{"compound": "α-cristobalite SiO2(101) with 4.9 single silanols per nm²", "system": "reaction O-SiI3* + NH3 → O-SiI2(NH2)* + HI (co-reactant's ligand exchange; following O-H* + SiI4 → O-SiI3* + HI; the grafted Si is bonded to one O of the surface), 1.63 nm² cell", "method": "transition-state theory on HSE06-D3(BJ)//r2SCAN+rVV10", "remark": "r2SCAN+rVV10 missed its lab check on barriers", "log10 of the rate constant of crossing the barrier in s⁻¹ (from the adsorbed state, 300 °C)": 8.7, "log10 of the rate constant of crossing the barrier in s⁻¹ (from the adsorbed state, 400 °C)": 9.6}
{"compound": "bare HfO2(-111) in the monoclinic phase", "system": "reaction AlMe2* → AlMe* + Me* (further dissociation; following AlMe3 → AlMe2* + Me*; the grafted Al is bonded to two O of the surface), simulation cell of area 1.31 nm²", "method": "transition-state theory on RPBE//r2SCAN+rVV10", "remark": "not checked against measurements", "log10 of the rate constant of crossing the barrier in s⁻¹ (100 °C)": -1.5, "log10 of the rate constant of crossing the barrier in s⁻¹ (200 °C)": 1.4, "log10 of the rate constant of crossing the barrier in s⁻¹ (300 °C)": 3.3, "log10 of the rate constant of crossing the barrier in s⁻¹ (400 °C)": 4.6}
{"compound": "clean tantalum (110) surface", "system": "reaction F* + H* → HF (ligand's removal by adsorbed hydrogen; following HF → F* + H*), surface supercell of 1.23 nm²", "method": "transition-state theory on r2SCAN+rVV10", "remark": "not checked against measurements; the products lie above the transition state", "log10 of the rate constant of crossing the barrier in s⁻¹ (100 °C)": -25.0, "log10 of the rate constant of crossing the barrier in s⁻¹ (200 °C)": -16.6, "log10 of the rate constant of crossing the barrier in s⁻¹ (300 °C)": -11.2, "log10 of the rate constant of crossing the barrier in s⁻¹ (400 °C)": -7.4}
{"compound": "clean aluminum (111) surface", "system": "reaction SiH4 → SiH3* + H* (dissociative adsorption), surface supercell of 1.10 nm²", "method": "transition-state theory on r2SCAN+rVV10", "remark": "this method missed its lab check on barriers; a barrierless path may exist; a higher saddle may lie on the way", "log10 of the rate constant of crossing the barrier in s⁻¹ (from the adsorbed state, 300 °C)": 5.6}
{"compound": "β-Si3N4(0001) surface with 6.0 NH2/nm² and 6.0 NH/nm²", "system": "reaction B-N-H* + AlCl3 → B-N-AlCl2* + HCl (next cycle's ligand exchange; following N-H* + BCl3 → N-BCl2* + HCl and then N-BCl2* + NH3 → N-BCl(NH2)* + HCl and then N-BCl(NH2)* + NH3 → N-B(NH2)2* + HCl; the grafted B is bonded to one NH of the surface), simulation cell of area 1.50 nm²", "method": "transition-state theory on r2SCAN+rVV10", "remark": "this method missed its lab check on barriers; the products lie above the transition state", "log10 of the rate constant of crossing the barrier in s⁻¹ (from the adsorbed state, 100 °C)": 3.9, "log10 of the rate constant of crossing the barrier in s⁻¹ (from the adsorbed state, 200 °C)": 5.8, "log10 of the rate constant of crossing the barrier in s⁻¹ (from the adsorbed state, 300 °C)": 7.1, "log10 of the rate constant of crossing the barrier in s⁻¹ (from the adsorbed state, 400 °C)": 8.0}
{"compound": "hydroxylated α-Al2O3(0001) with 5.1 terminal and 5.1 bridging OH per nm²", "system": "etch step *Al + *OH + HBr(g) → *Al-Br + H2O(g) (HBr turning OH into H2O), in-plane cell area of 1.37 nm²", "method": "transition-state theory on rev-vdW-DF2//r2SCAN+rVV10", "remark": "not checked against measurements; a barrierless path may exist; a higher saddle may lie on the way; other bonds change too; the products lie above the transition state; the saddle covers only a later part of the step", "log10 of the rate constant of crossing the barrier in s⁻¹ (from the start of the path, 25 °C)": 10.3, "log10 of the rate constant of crossing the barrier in s⁻¹ (from the start of the path, 250 °C)": 11.1, "log10 of the rate constant of crossing the barrier in s⁻¹ (from the start of the path, 600 °C)": 11.6}
{"compound": "otherwise hydrogen-covered AlN(0001) surface", "system": "reaction Ga(C2H5)3(g) + NH2* → NH(Ga(C2H5)2)* + C2H6(g) (exchange with a surface group; the two bonds swap partners) at a surface Al atom, 0.75 ML H coverage, H on an adjacent Al, 1.00 nm² surface cell", "method": "transition-state theory on HSE06-D3(BJ)//r2SCAN+rVV10", "remark": "not checked against measurements; a higher saddle may lie on the way; a lower path may exist; the saddle covers only a later part of the step; the saddle may be that of another motion; the surface rearranged as it relaxed", "log10 of the rate constant of crossing the barrier in s⁻¹ (from an intermediate, 1100 °C)": 8.8, "log10 of the rate constant of crossing the barrier in s⁻¹ (from an intermediate, 1350 °C)": 9.5, "log10 of the rate constant of crossing the barrier in s⁻¹ (from an intermediate, 1600 °C)": 10.0}
{"compound": "Si0.5Ge0.5(100)-(2×1), with one Cl on each dimer atom", "system": "etch step (*Ge)(*Si)GeCl2 + Cl(g) → (*Ge)GeCl3 + *Si• (Cl• breaking the Ge-Si back bond, from the Ge side; once the site has reacted with 1 Cl2), at a site where one Ge atom starts bonded to Cl at 2.18, Cl at 2.27, Si at 2.44, Ge at 2.53 Å, 1.22 nm² cell", "method": "transition-state theory on HSE06-D3(BJ)//r2SCAN+rVV10 with a CCSD(T) cluster correction", "remark": "this method missed its lab check on barriers; includes the strain of a crowded layer; one random arrangement of the alloy; semilocal DFT tends to lower or remove radicals' barriers; the path was followed in a higher electronic state; the saddle may be that of another motion", "log10 of the rate constant of crossing the barrier in s⁻¹ (from the adsorbed state, 25 °C)": 10.3}